DFT results

AlAs (aluminum arsenide) [F-43m, No. 216], Fe on Al's site at the Al core of the 30° Shockley partial, Burgers vector 1/6⟨112⟩, line along ⟨110⟩, glide plane (111), core structure: glide set, with its core atoms paired along the line, one defect per 16.1 Å of line
functional: DFT (r2SCAN)
nearest-neighbor distance of Fe in bulk, q = -1: 2.45 angstrom
Löwdin partial charge of Fe in the bulk for the -1 charge state: 0.98 e
Hirshfeld magnetic moment of Fe in the bulk in charge state -1: 3.38 Bohr magnetons

an extra Fe atom in amorphous HfO2, charge -1, mean over cells' lowest sites
functional: DFT (r2SCAN)
remark: this method missed its lab check; a learned potential made the glass; charge or spin leaves the guest in some cells
d_min(Fe–X), X = any neighbouring atom: 1.98 angstrom